Computed values

Formula & Space group & System & Theory & Remark & Result \\
\hline
MgHfPd2Bi2 & I-42d, no. 122 & negative charge carriers (e⁻) & HSE06 + SOC & - & thermopower at 900 K for a doping level of 1e+18 cm⁻³ 22 μV K⁻¹; thermopower at 900 K for a doping level of 1e+19 cm⁻³ 11 μV K⁻¹; thermopower at 900 K for a doping level of 1e+20 cm⁻³ -85 μV K⁻¹; thermopower at 900 K for a doping level of 1e+21 cm⁻³ -120 μV K⁻¹ \\
Sr5OS4 & I4, no. 79 & negative charge carriers (e⁻) & r2SCAN + SOC & - & largest ratio of power factor to scattering time at 300 K 11 ×10¹⁰ W/(m K² s); largest ratio of power factor to scattering time at 600 K 28 ×10¹⁰ W/(m K² s); largest ratio of power factor to scattering time at 900 K 44 ×10¹⁰ W/(m K² s) \\
LaNbO3(TeO3) & P-1, no. 2 & negative charge carriers (e⁻) & HSE06 + SOC & The electrons are so heavy that they may hop rather than move in bands, which the calculation assumes & thermopower at 600 K for a doping level of 1e+18 cm⁻³ -756 μV K⁻¹; thermopower at 600 K for a doping level of 1e+19 cm⁻³ -558 μV K⁻¹; thermopower at 600 K for a doping level of 1e+20 cm⁻³ -359 μV K⁻¹; thermopower at 600 K for a doping level of 1e+21 cm⁻³ -160 μV K⁻¹ \\
KZn4AsP2 & R-3m, no. 166 & - & DFT-r2SCAN & - & phonon free energy Fph(50 K) 29 meV atom⁻¹; phonon free energy Fph(100 K) 24 meV atom⁻¹; phonon free energy Fph(200 K) 2 meV atom⁻¹; phonon free energy Fph(298 K) -30 meV atom⁻¹; phonon free energy Fph(600 K) -173 meV atom⁻¹; phonon free energy Fph(1000 K) -422 meV atom⁻¹ \\